DFT results

Mg2Cu3S4Te in R3m was studied in HLE17, where its density of electronic states g(E) within roughly 0.2 eV on either side of the Fermi level equals 0.731 states/eV per atom. Ag2Cu in I4/mcm was studied in EAM (force field), where its lowest zone-centre optic mode frequency (negative when imaginary) equals 63.70 1/cm.